First-principles data

Calculations on cubic ZnS (F-43m) with Br/(Br+S) = 6.25% (1.6×10²¹ cm⁻³) (periodic array of neutral dopants, at the undoped r2SCAN lattice, site symmetry -43m) with DFT (r2SCAN) (remark: not checked against measurements) yield an average bond length around Br of 2.641 Å, a magnitude of the Br off-centring from the lattice site of 0.00 Å and a mean bond distance between the atom to be replaced and its first neighbours in the perfect host crystal of 2.334 Å.